Calculated properties

Si, copper at a substitutional site, charge -2, spin 1/2, about Cs symmetry, nucleus: Si with 1 Cu at 2.27 Å and 3 Si at 2.33 to 2.37 Å, 3.61 Å from the atom with the most spin, mean of 2 alike; r2SCAN on HSE06 geometries (remark: the isotropic part lacks core polarization); isotropic ²⁹Si hyperfine coupling a -46.0 MHz; axial ²⁹Si hyperfine coupling b (A∥ = a + 2b) -7.26 MHz